PtAg2Sn4 in C2/m
functional: PBEsol
lowest optical phonon at the zone centre (negative if imaginary): 51.95 cm⁻¹

KBaHgSb in P-43m
functional: PET-OMat-S+D3(BJ) (machine-learned potential)
volume: 35.3 Å³ per atom

CHCl3 in P63, at 8 GPa
functional: TASK
mean electron effective mass: 1.20 electron masses

Nb2CoZn in P4/mmm
functional: vdW-DF
density of states within about 0.2 eV of the Fermi level: 0.828 states/eV per atom
mean Fermi velocity: 2.983 10⁵ m/s

BaCu2P2 in P4/nmm
functional: PET-OMat-S (machine-learned potential)
volume: 18.4 Å³ per atom

CuRuAl2 in P4/mmm
functional: MS-PBEl
remark: doubtful: it includes the strain energy of another functional's geometry
formation energy: -0.52 eV per atom

PbWO4 in I41/a, constrained to the CaWO4 lattice
functional: HSE06
calculated band gap: 3.58 eV
experimental value: unstrained PbWO4 (scheelite, I41/a): band gap = 3.9 eV

Cr2Te2BrI in Pmm2, FM state
functional: rev-vdW-DF2
volume: 27.8 Å³ per atom

MoO2 in C2/m
functional: OFR2
remark: doubtful: it includes the strain energy of another functional's geometry
energy relative to the Pa-3 structure: -4.34 meV/atom

Gd3S2F4 in I4/mmm, +3% [001] uniaxial strain
functional: PBEsol
spin polarisation near the Fermi level: -97.89 %
largest spin moment on one atom: 6.777 μB
energy relative to the unstrained cell: 4.952 meV/atom
uniaxial stress, positive in tension: 3.287 GPa

La2IrO5 in I4/m, at 7.5 GPa
functional: r2SCAN
density of states within about 0.4 eV of the Fermi level: 0.561 states/eV per atom

YTaN2O in P4mm, at p = 10 GPa
functional: r2SCAN
elastic Debye temperature: 427.8 K

Sc4BiSe3 in Pmmm
functional: PET-OMat-S (machine-learned potential)
shear modulus (Hill average): 34.53 GPa
Young's modulus (Hill average): 89.35 GPa
Poisson's ratio (Hill average): 0.294
longitudinal speed of sound in a polycrystal: 4.512 km/s
transverse speed of sound in a polycrystal: 2.439 km/s
elastic Debye temperature: 287.6 K

Ca4CdPb2 in R-3m
functional: N12
formation energy: -0.33 eV per atom

CaMnCl5 in C2/c
functional: PBEsol+DMFT
largest lasting moment of a d shell in the paramagnet: 4.061 μB
largest instantaneous moment of a d shell: 4.151 μB

In2CoNiSn2 in R3m, biaxially strained by -0.8% in the (11-20) plane
functional: PBEsol
calculated band gap: 0.00 eV